Simulation summary

amorphous InGaZnO4 cooled from the melt at 3 K/ps, O atom (neighbours Ga at 1.81 Å (which has 4 O), Zn at 1.93 Å (4 O), Ga at 1.95 Å (4 O); 2.59 Å from the defect) at interstitial H (charge -1; as H on metal; nearest metals Ga at 1.6 Å, Zn at 2.0 Å, Zn at 2.4 Å, Ga at 3.1 Å and Zn at 3.1 Å) / r²SCAN (remark: not checked against measurements; a learned potential made the glass; usually not the lowest form at this charge; without the cell's charged background, about 0.2 eV higher per unit of positive charge; with the core hole its sign may differ) / initial-state O 1s binding-energy shift (relative to its element's mean in the defect-free film) -0.40 eV / initial-state O 1s binding-energy shift (relative to the same atom without the defect) -0.63 eV
amorphous ternary oxide containing indium and gallium in a mole ratio of 1 to 2, O atom (bonded to 3 Ga; 3.48 Å from the defect) at interstitial H (charge -1; as a hydroxyl; nearest metals In at 2.6 Å, In at 2.7 Å, Ga at 2.9 Å, Ga at 3.0 Å and Ga at 3.2 Å) / r²SCAN (remark: not checked against measurements; a learned potential made the glass; metals trap two of the electrons, and in HSE06 such forms are almost never as stable as charge +1; includes a lasting rearrangement of the glass; without the cell's charged background, about 0.2 eV higher per unit of positive charge; with the core hole its sign may differ) / initial-state O 1s binding-energy shift (relative to its element's mean in the defect-free film) -0.28 eV / initial-state O 1s binding-energy shift (relative to the same atom without the defect) 0.13 eV
amorphous ternary oxide containing indium and zinc in a mole ratio of 1 to 3, O atom (bonded to 2 In and 2 Zn; 3.90 Å from the defect) (the lower in shift of 2 such) at an O vacancy holding one H (charge -1; as H on metal; the missing O was bonded to 1 In and 3 Zn; nearest metals In at 1.4 Å, Zn at 1.8 Å, Zn at 2.1 Å, Zn at 2.7 Å and Zn at 3.3 Å) / r²SCAN (remark: not checked against measurements; a learned potential made the glass; it may ionize in a larger cell; metals trap two of the electrons, and in HSE06 such forms are almost never as stable as charge +1; without the cell's charged background, about 0.2 eV higher per unit of positive charge; with the core hole its sign may differ) / initial-state O 1s binding-energy shift (relative to its element's mean in the defect-free film) -0.04 eV / initial-state O 1s binding-energy shift (relative to the same atom without the defect) 0.08 eV
amorphous phase of In-Ga-Zn-O with 2:2:1 cation stoichiometry, O atom (neighbours Ga at 1.87 Å (which has 4 O), Zn at 2.03 Å (4 O), In at 2.26 Å (6 O), In at 2.61 Å (6 O)), defect-free, melt-quenched sample 8 / r²SCAN (remark: not checked against measurements; a learned potential made the glass) / initial-state O 1s binding-energy shift (relative to its element's mean in the defect-free film) -0.20 eV
amorphous phase of In-Ga-Zn-O with 1:3:2 cation stoichiometry, O atom (bonded to 2 In, 1 Ga and 1 Zn; 3.81 Å from the defect) at interstitial H (charge +1; as a hydroxyl; nearest metals Ga at 2.4 Å, In at 2.7 Å, In at 2.7 Å, Ga at 3.0 Å and Zn at 3.3 Å) / r²SCAN (remark: not checked against measurements; a learned potential made the glass; without the cell's charged background, about 0.2 eV higher per unit of positive charge; with the core hole its sign may differ) / initial-state O 1s binding-energy shift (relative to its element's mean in the defect-free film) 0.49 eV / initial-state O 1s binding-energy shift (relative to the same atom without the defect) 0.39 eV
amorphous phase of In-Ga-Zn-O with 3:1:2 cation stoichiometry, O atom (bonded to 3 In; 3.10 Å from the defect) at an O vacancy (charge +2; the missing O was bonded to 2 In, 1 Ga and 1 Zn; nearest metals In at 2.1 Å, In at 2.3 Å, Ga at 2.4 Å, Zn at 2.9 Å and Ga at 3.3 Å) / r²SCAN (remark: not checked against measurements; a learned potential made the glass; includes a lasting rearrangement of the glass; without the cell's charged background, about 0.2 eV higher per unit of positive charge; with the core hole its sign may differ) / initial-state O 1s binding-energy shift (relative to its element's mean in the defect-free film) -0.86 eV / initial-state O 1s binding-energy shift (relative to the same atom without the defect) 0.02 eV
amorphous Ga2O3, O atom (bonded to 3 Ga; 3.18 Å from the defect) at an O vacancy holding two H (charge 0; as two H on metals; the missing O was bonded to 4 Ga; nearest metals Ga at 1.8 Å, Ga at 2.1 Å, Ga at 2.2 Å, Ga at 2.3 Å and Ga at 3.2 Å) / r²SCAN (remark: not checked against measurements; a learned potential made the glass; with the core hole its sign may differ) / initial-state O 1s binding-energy shift (relative to its element's mean in the defect-free film) 0.40 eV / initial-state O 1s binding-energy shift (relative to the same atom without the defect) 0.15 eV
amorphous ternary oxide containing indium and zinc in a mole ratio of 1 to 1, O atom (bonded to 2 In and 2 Zn; 2.96 Å from the defect) at interstitial H (charge -1; as H on metal; nearest metals Zn at 1.7 Å, In at 1.8 Å, In at 3.1 Å, Zn at 3.1 Å and In at 3.3 Å) / r²SCAN (remark: not checked against measurements; a learned potential made the glass; usually not the lowest form at this charge; includes a lasting rearrangement of the glass; without the cell's charged background, about 0.2 eV higher per unit of positive charge; with the core hole its sign may differ) / initial-state O 1s binding-energy shift (relative to its element's mean in the defect-free film) -0.23 eV / initial-state O 1s binding-energy shift (relative to the same atom without the defect) 0.06 eV
amorphous phase of In-Ga-Zn-O with 5:1:6 cation stoichiometry, O atom (bonded to 2 In and 1 Zn; 2.91 Å from the defect) at interstitial H (charge -1; as a hydroxyl; nearest metals Zn at 2.3 Å, Zn at 2.4 Å, In at 2.7 Å, In at 2.7 Å and In at 3.1 Å) / r²SCAN (remark: not checked against measurements; a learned potential made the glass; metals trap two of the electrons, and in HSE06 such forms are almost never as stable as charge +1; includes a lasting rearrangement of the glass; without the cell's charged background, about 0.2 eV higher per unit of positive charge; with the core hole its sign may differ) / initial-state O 1s binding-energy shift (relative to its element's mean in the defect-free film) -0.44 eV / initial-state O 1s binding-energy shift (relative to the same atom without the defect) 0.02 eV
amorphous phase of In-Ga-Zn-O with 10:1:1 cation stoichiometry, O atom (bonded to 2 In and 1 Ga; 3.20 Å from the defect) at an O vacancy holding one H (charge -1; as H on metal; the missing O was bonded to 4 In; nearest metals In at 1.7 Å, In at 1.9 Å, In at 2.2 Å, In at 3.1 Å and In at 3.7 Å) / r²SCAN (remark: not checked against measurements; a learned potential made the glass; it may ionize in a larger cell; metals trap two of the electrons, and in HSE06 such forms are almost never as stable as charge +1; without the cell's charged background, about 0.2 eV higher per unit of positive charge; with the core hole its sign may differ) / initial-state O 1s binding-energy shift (relative to its element's mean in the defect-free film) -0.14 eV / initial-state O 1s binding-energy shift (relative to the same atom without the defect) -0.01 eV
amorphous phase of In-Ga-Zn-O with 1:3:6 cation stoichiometry, O atom (of a hydroxyl; neighbours Zn at 2.02 Å (which has 4 O), In at 2.20 Å (6 O), In at 2.26 Å (6 O); H at 1.002 Å; 1.0 Å from the defect) at interstitial H (charge -1; as a hydroxyl; nearest metals Zn at 2.4 Å, Zn at 2.7 Å, In at 2.7 Å, In at 2.7 Å and In at 2.8 Å) / r²SCAN (remark: not checked against measurements; a learned potential made the glass; metals trap two of the electrons, and in HSE06 such forms are almost never as stable as charge +1; includes a lasting rearrangement of the glass; without the cell's charged background, about 0.2 eV higher per unit of positive charge; with the core hole its sign may differ) / initial-state O 1s binding-energy shift (relative to its element's mean in the defect-free film) 0.23 eV / initial-state O 1s binding-energy shift (relative to the same atom without the defect) 0.57 eV
amorphous In-Ga-Zn oxide (In:Ga:Zn = 2:3:1), O atom (bonded to 2 Ga and 1 Zn; 3.41 Å from the defect) at an O vacancy (charge +2; the missing O was bonded to 1 In, 2 Ga and 1 Zn; nearest metals Ga at 1.9 Å, Ga at 2.2 Å, Zn at 2.3 Å, In at 2.7 Å and Ga at 3.0 Å) / r²SCAN (remark: not checked against measurements; a learned potential made the glass; without the cell's charged background, about 0.2 eV higher per unit of positive charge; with the core hole its sign may differ) / initial-state O 1s binding-energy shift (relative to its element's mean in the defect-free film) 0.19 eV / initial-state O 1s binding-energy shift (relative to the same atom without the defect) 0.60 eV
amorphous-phase In2O3, O atom (bonded to 4 In; 3.65 Å from the defect) at an O vacancy holding one H (charge +1; as H on metal; the missing O was bonded to 4 In; nearest metals In at 2.2 Å, In at 2.2 Å, In at 2.4 Å, In at 2.6 Å and In at 3.6 Å) / r²SCAN (remark: not checked against measurements; a learned potential made the glass; includes a lasting rearrangement of the glass; without the cell's charged background, about 0.2 eV higher per unit of positive charge; with the core hole its sign may differ) / initial-state O 1s binding-energy shift (relative to its element's mean in the defect-free film) -0.01 eV / initial-state O 1s binding-energy shift (relative to the same atom without the defect) 0.04 eV
amorphous phase of In-Ga-Zn-O with 2:1:1 cation stoichiometry, O atom (bonded to 1 In and 2 Ga; 2.43 Å from the defect) at interstitial H (charge -1; as a hydroxyl; nearest metals Ga at 2.4 Å, Ga at 2.7 Å, In at 2.7 Å, Ga at 2.8 Å and Ga at 3.1 Å) / r²SCAN (remark: not checked against measurements; a learned potential made the glass; the structure isn't a minimum in HSE06; it may ionize in a larger cell; metals trap two of the electrons, and in HSE06 such forms are almost never as stable as charge +1; without the cell's charged background, about 0.2 eV higher per unit of positive charge; with the core hole its sign may differ) / initial-state O 1s binding-energy shift (relative to its element's mean in the defect-free film) -0.47 eV / initial-state O 1s binding-energy shift (relative to the same atom without the defect) -0.03 eV
amorphous In-Ga-Zn oxide (In:Ga:Zn = 1:1:4), O atom (bonded to 1 Ga and 2 Zn; 3.49 Å from the defect) at an O vacancy holding one H (charge +1; as H on metal; the missing O was bonded to 4 Zn; nearest metals Zn at 2.1 Å, Zn at 2.3 Å, Zn at 2.4 Å, Zn at 2.6 Å and Zn at 3.3 Å) / r²SCAN (remark: not checked against measurements; a learned potential made the glass; includes a lasting rearrangement of the glass; without the cell's charged background, about 0.2 eV higher per unit of positive charge; with the core hole its sign may differ) / initial-state O 1s binding-energy shift (relative to its element's mean in the defect-free film) 0.23 eV / initial-state O 1s binding-energy shift (relative to the same atom without the defect) 0.37 eV
amorphous In-Zn oxide (In:Zn = 1:5), O atom (bonded to 3 In and 1 Zn; 3.80 Å from the defect) at interstitial H (charge +1; as a hydroxyl; nearest metals Zn at 2.4 Å, Zn at 2.5 Å, Zn at 2.6 Å, Zn at 2.6 Å and Zn at 2.7 Å) / r²SCAN (remark: not checked against measurements; a learned potential made the glass; includes a lasting rearrangement of the glass; without the cell's charged background, about 0.2 eV higher per unit of positive charge; with the core hole its sign may differ) / initial-state O 1s binding-energy shift (relative to its element's mean in the defect-free film) 0.33 eV / initial-state O 1s binding-energy shift (relative to the same atom without the defect) -0.14 eV